Computed values

WC run on orthorhombic ordered Ta₀.₅Nb₀.₅Mo (Pmmm), biaxially strained by -3% in the (010) plane, cell otherwise fixed finished: density of states within about 0.2 eV of the Fermi level = 0.609 states/eV per atom, mean Fermi velocity = 7.413 10⁵ m/s
DFT (PBEsol) run on rhombohedral CaIn₂GeCl₆ (R3) finished: volume = 28 Å³/atom